{"formula": "Al2 H2 Sr1", "sg": "P-3m1", "case": "(11-20)-oriented surface, 6.8 Å film", "xc": "PET-MAD-S 1.6 (machine-learned potential)", "surface energy [J/m2]": 1.00}
{"formula": "MgBeZnTe3", "sg": "P3m1", "xc": "HISS+SOC", "calculated smallest direct gap [eV]": 2.849, "hole mass (harmonic mean over directions) [m_e]": 0.285}
{"formula": "Fe2 Mn1 Ni5 Pt2", "sg": "C2/m", "case": "Co_Fe, 1 in 6", "xc": "HISS", "remark": "doubtful: the cells may be in different spin or electronic states, so their differences needn't come from the stated change", "density of states within about 0.4 eV of the Fermi level [states/eV per atom]": 0.240, "spin polarisation near the Fermi level [%]": -27.76, "net spin moment of the cell [μB]": 45.31, "largest spin moment on one atom [μB]": 4.020}
{"formula": "Ca2 Ga2 Sr1", "sg": "I4/mmm", "case": "(100)-oriented surface, 14.5 Å film", "xc": "LDA", "work function [eV]": 2.90}
{"formula": "Ta2 W3", "sg": "R-3m", "xc": "HSE06", "density of states within about 0.4 eV of the Fermi level [states/eV per atom]": 0.418}
{"formula": "Au1 In3 Sr2", "sg": "Cm", "xc": "PBEsol", "elastic Debye temperature [K]": 200.2}
{"formula": "MgCu2O3", "sg": "Pmmn", "case": "Ir substituting for Mg, 1 in 8", "xc": "PBEsol", "remark": "doubtful", "density of states within about 0.4 eV of the Fermi level [states/eV per atom]": 0.380, "net spin moment of the cell [μB]": 0.088}
{"formula": "ScV4Ru5", "sg": "P4/mmm", "case": "(110) surface, 6.4 Å film", "xc": "HSE06", "calculated band gap [eV]": 0.00}
{"formula": "Cu2 Sn1 Te3", "sg": "Imm2", "xc": "HSE06", "density of states within about 0.4 eV of the Fermi level [states/eV per atom]": 0.054}
{"formula": "Al1 N3 Sc1 Y1", "sg": "P3m1", "case": "Zn_Al (site 1 of 2), 1 in 8", "xc": "B1WC", "calculated gap between filled and empty levels [eV]": 0.000}
{"formula": "Ag1 P2 Sc1 Se6", "case": "Bi_Se in a sheet, 1 in 18", "xc": "r²SCAN", "lattice constant a [Å]": 6.544, "height between the outermost atoms [Å]": 3.922, "mean distance from the doped site to its nearest neighbour [Å]": 2.606, "change in area per atom [%]": 0.432}
{"formula": "Al4 Cu1 Ti2", "sg": "R3m", "case": "(11-20)-oriented surface, 7.0 Å film", "xc": "vdW-DF3-opt1", "work function [eV]": 3.96}
{"formula": "Al1 Ba1 Pd1 Si2", "sg": "I-4m2", "xc": "WC", "density of states within about 0.4 eV of the Fermi level [states/eV per atom]": 0.284}
{"formula": "Au3 V1", "sg": "P63/mmc", "xc": "MS1", "remark": "not the ground state", "density of states within about 0.2 eV of the Fermi level [states/eV per atom]": 0.557, "spin polarisation near the Fermi level [%]": 24.80, "largest spin moment on one atom [μB]": 2.190}
{"formula": "Au1 Cu1 La2", "sg": "Pmn21", "case": "(110)-oriented surface, 7.9 Å film", "xc": "optB86b-vdW", "remark": "doubtful: it includes the strain energy of another functional's geometry", "surface energy [J/m2]": 1.12}
{"formula": "perovskite SrIrO3", "sg": "Pnma", "case": "(001) surface, 11.0 Å film", "xc": "MS1", "remark": "doubtful: it includes the strain energy of another functional's geometry", "surface energy [J/m2]": 1.05}
{"formula": "Nb1 Pt1 S2 Te2", "case": "2D slab", "xc": "r²SCAN", "remark": "doubtful", "work function [eV]": 4.59}
{"formula": "cubic perovskite BaFeO3", "xc": "LDA", "density of states within about 0.4 eV of the Fermi level [states/eV per atom]": 0.277, "spin polarisation near the Fermi level [%]": -24.95, "largest spin moment on one atom [μB]": 2.789}
{"formula": "O1 Sc1 Zr3", "sg": "Pm-3m", "xc": "MS-PBEl", "volume [Å³/atom]": 19.0}
{"formula": "Cu4 Pd5 W1", "sg": "P4/mmm", "case": "neutral W_Cu (site 1 of 2), 40-atom cell", "xc": "r²SCAN", "density of states within about 0.4 eV of the Fermi level [states/eV per atom]": 0.591}
{"formula": "Ag2 Au3 Cu12 Zn10", "sg": "C2/m", "case": "close pair", "xc": "r²SCAN", "shortest distance between the two Ag atoms [Å]": 2.677}
{"formula": "C1 N5 Nb4 V2", "sg": "P3m1", "case": "neutral O_i, 48-atom cell, from the pure elements", "xc": "PBEsol", "defect formation energy [eV]": 3.49}
{"formula": "Ba2 In1 Se5 Y1", "sg": "P21", "case": "Te_Se (next to 1 Y), 1 in 20", "xc": "PET-OMat-S (machine-learned potential)", "substitution energy [eV]": 0.79}
{"formula": "Mg1 Sc1 Zr2", "sg": "P4mm", "case": "(110)-oriented surface, 8.9 Å film", "xc": "r2SCAN+SOC", "remark": "doubtful: it includes the strain energy of another functional's geometry", "surface energy [J/m2]": 1.38}
{"formula": "ordered CdSnAs1.5Sb0.5", "sg": "C2", "case": "neutral Sn_Sb, 32-atom cell", "xc": "HLE16", "remark": "doubtful", "net spin moment of the cell [μB]": 1.007}
{"formula": "Co2 Hf3 Si4", "sg": "C2/m", "case": "(110)-oriented surface, 7.1 Å film", "xc": "HSE06", "remark": "doubtful: it includes the strain energy of another functional's geometry", "surface energy [J/m2]": 2.12}
{"formula": "Nb2 Ta1", "sg": "Cmmm", "case": "neutral H_i, 24-atom cell, Ta-rich", "xc": "PET-OMAD-S (machine-learned potential)", "defect formation energy [eV]": -0.45}
{"formula": "Nb2WS5Se", "sg": "Cm", "xc": "HSE06+D3(BJ)", "density of states within about 0.2 eV of the Fermi level [states/eV per atom]": 0.472}
{"formula": "L12 AgCu3", "case": "neutral v_Ag, 32-atom cell, Ag-rich", "xc": "MACE-MPA-0 (machine-learned potential)", "defect formation energy [eV]": 0.99}
{"formula": "B1 Ca1 N1 Ru1", "sg": "P4/nmm", "xc": "r²SCAN", "lattice constant a [Å]": 3.587, "lattice constant c [Å]": 8.028}
{"formula": "Ca2CuAl3", "sg": "P63/mmc", "case": "(10-10) surface, 4.8 Å film", "xc": "PBEsol", "surface energy [J/m2]": 0.90}
{"formula": "Ag1 Cs1 S3", "sg": "C2/c", "case": "(001)-oriented surface, 10.3 Å film", "xc": "HSE06", "electron affinity [eV]": 2.65}